Simulation summary

Within r2SCAN+D3(BJ), a sheet of Sb2Te3 (under -2% of biaxial strain in its plane) is found to have an ionization potential of 4.93 eV.
Within DFT-PBEsol, trigonal ordered W0.5Mo0.5N (P3m1) is found to have a density of states within about 0.4 eV of the Fermi level of 0.391 states/eV per atom.
tetragonal Pb4S4SeSn (I4mm) was studied in vdW-DF (remark: doubtful: it includes the strain energy of another functional's geometry), where its energy of formation equals -0.68 eV per atom.
monoclinic Co5Ru(0 0 1) (P2/m) (18.6 Å film) was studied in DFT-PBE, where its work function equals 5.01 eV.
Within DFT-PBE, ZrGeO4 (I41/a) is found to have a lattice constant a of 4.913 Å, a lattice constant c of 10.68 Å, a density of 5.873 g/cm³, a mean distance to the nearest neighbour of 1.862 Å and a shortest distance between two atoms of 1.805 Å. In experiments on it, a = 4.87, c = 10.57 Å (scheelite type).
Within SevenNet-l3i5 (machine-learned potential), a neutral Y-on-La antisite in LaYAl2O6 (R32) (40-atom cell, from the pure elements) is found to have a defect formation energy of 0.14 eV.
Within SCAN, the neutral tellurium vacancy in cubic TeZn (F-43m) (32-atom cell, Te-rich) (remark: doubtful: it includes the strain energy of another functional's geometry) is found to have a defect formation energy of 3.34 eV.
Within PET-OMat-S (machine-learned potential), indium on the germanium site in orthorhombic GeHfO4 (Cmmm) (1 in 4) is found to have a substitution energy of 1.52 eV.
Within DFT-PBEsol, monoclinic AlAuS3(0 1 0) (Cc) (5.6 Å film) is found to have an ionization potential of 6.19 eV.
hexagonal O2Ti (P6222) was studied in revPBE, where its energy of formation equals -2.90 eV per atom. In experiments on O2Ti (phase not stated), the formation enthalpy is -944.7 kJ/mol (298 K).
orthorhombic MoTi(0 1 0) (Cmmm) (11.7 Å film) was studied in DFT-PBE, where its work function equals 4.58 eV.
Within rev-vdW-DF2, tantalum on the tungsten site in hexagonal MoSe2Te2W (P-6m2) (1 in 4) is found to have a theoretical widest gap near the Fermi level of 0.219 eV and a theoretical gap between filled and empty levels of 0.000 eV.
Within DFT (LDA), the neutral indium vacancy (site 2 of 3) in triclinic ordered In0.5Al0.5As (P1) (24-atom cell, from the pure elements) (remark: doubtful: it includes the strain energy of another functional's geometry) is found to have a defect formation energy of 3.48 eV.
Within PET-OMat-S (machine-learned potential), rhombohedral ordered InAs0.4Sb0.6(11-20) (R3m) (4.5 Å film) is found to have a surface energy of 0.31 J/m².
Within DFT-PBE, the (001) surface of rock-salt SnTe (Fm-3m) (9.4 Å film) is found to have an electron affinity of 3.81 eV. When SnTe (cubic, Fm-3m) is measured, the electron affinity is 4.5 eV (298 K).
Within DFT (LDA), Sn substituting for In in ScInAl2N4 (I-4) (1 in 4) (remark: doubtful: it includes the strain energy of another functional's geometry) is found to have a substitution energy of 1.67 eV.
The neutral calcium vacancy in hexagonal CaLaSn (P63/mmc) (36-atom cell, from the pure elements) was studied in DFT (r2SCAN), where its defect formation energy equals 0.72 eV.
Within DFT (r2SCAN), the (11-20) surface of Zr2CN (R-3m) (6.5 Å film) is found to have a mean distance to the nearest neighbour of 2.156 Å, a distance between the film's outermost nuclei of 4.833 Å and a shortest distance between two atoms of 2.144 Å.
monoclinic Mo3SSe5 (Cm) was studied in PBE+D3(BJ), where its mean distance from Se to its 3 nearest neighbours equals 2.528 Å and its mean distance from S to its 3 nearest neighbours equals 2.398 Å.
fcc Co(0 0 1) (8.7 Å film) was studied in DFT-PBEsol, where its density of states within about 0.2 eV of the Fermi level equals 1.173 states/eV per atom, its spin polarisation near the Fermi level equals -74.04 % and its largest spin moment on one atom equals 1.845 μB.
A neutral phosphorus self-interstitial in hexagonal CdNaP (P63mc) (24-atom cell) was studied in DFT (r2SCAN), where its largest shift of a host atom equals 0.368 Å.
A sheet of monoclinic MoSe10Sn2Ti2 (C2) (1 layer) was studied in r2SCAN+rVV10, where its density of states within about 0.2 eV of the Fermi level equals 0.433 states/eV per atom.
monoclinic GeSi11 (Cm) was studied in HSE06@PBE, where its theoretical widest gap near the Fermi level equals 1.167 eV and its theoretical gap between filled and empty levels equals 1.167 eV.
Within PET-OMAD-S (machine-learned potential), Al3InAs4 (P-43m) is found to have an energy of formation of -0.36 eV per atom.